First-principles data

Formula; Symmetry; Method; Volume per atom [Å³/atom]
F6GeMn; P-1; DFT-PBEsol; 13